Calculated properties

With r²SCAN, we obtain for the (130) surface of Rh5Ge3 [Pbam] a γ_surf of 1.72 J m⁻².
With r²SCAN, we obtain for the Ti₂MnFe₃(112̄2) surface [P6₃/mmc] a γ_surf of 2.40 J m⁻².
Calculations on the Hf₃C₂N(101̄2) surface [P3̄m1] with r²SCAN yield a γ_surf of 1.80 J m⁻².
With r²SCAN, we obtain for the ZrMoMn(112) surface [Cmcm] a γ_surf of 2.36 J m⁻².
With r²SCAN, we obtain for the MgTa₂O₆(100) surface [P4₂/mnm] a γ_surf of 1.31 J m⁻².
Calculations on the Ca₄ReN₄(221) surface [P1̄] with r²SCAN yield a γ_surf of 0.61 J m⁻².
With r²SCAN, we obtain for the MoAl₂(0001) surface [P6₂22] a γ_surf of 1.87 J m⁻².
With r²SCAN+U+rVV10, we obtain for the K₂CuF₄(001) surface [Cmce] a γ_surf of 0.42 J m⁻².
Calculations on the Zn₁₅NbO₁₆(021) surface [Cm] with r²SCAN yield a γ_surf of 0.86 J m⁻².
With GGA-PBEsol, we obtain for the CaLa₄N₄(100) surface [I4/m] a γ_surf of 0.75 J m⁻².
Calculations on the Rb₂Hg₃Se₄(123) surface [Ibam] with r²SCAN+rVV10 yield a γ_surf of 0.32 J m⁻².
Calculations on the TiMnSi₂(021) surface [Pbam] with r²SCAN yield a γ_surf of 1.95 J m⁻².
With r²SCAN, we obtain for the Fe₃Co₂(110) surface [I4/mmm] a γ_surf of 2.69 J m⁻².
Calculations on the scheelite LuVO₄(123) surface with r²SCAN yield a γ_surf of 1.10 J m⁻².
With r²SCAN+rVV10, we obtain for the VGa₁₅Bi₈P₈(011) surface [C2] a γ_surf of 0.72 J m⁻².
Calculations on the (012) surface of LaMgNi2 [Pnma] (no spin) with r²SCAN yield a γ_surf of 0.98 J m⁻².
With r²SCAN, we obtain for the (31-1) surface of Ca2Ni3O8 [C2/m] (no spin) a γ_surf of 1.09 J m⁻².
With r²SCAN, we obtain for the (010) surface of TbTaO4 [P2/c] a γ_surf of 0.85 J m⁻².
Calculations on the Sr₂La₂O₅(131) surface [Cmcm] with r²SCAN yield a γ_surf of 0.79 J m⁻².
Calculations on the Sr₂FeIrO₆(100) surface [P1̄] with r²SCAN yield a γ_surf of 1.32 J m⁻².
Calculations on the CaPd₄Ga₆(202̄1) surface [P6̄m2] with r²SCAN yield a γ_surf of 0.96 J m⁻².
Calculations on the (101) surface of PbMg3Ga8Sn4N16 [I-4m2] with r²SCAN (remark: may be polar) yield a γ_surf of 1.46 J m⁻².
With r²SCAN, we obtain for the Ag₁₆Cu₈AuP₇Se₃₂(101̄) surface [P1] (remark: may be polar) a γ_surf of 0.23 J m⁻².
With r²SCAN+rVV10, we obtain for the RuAsTe(010) surface [P2₁/c] a γ_surf of 1.37 J m⁻².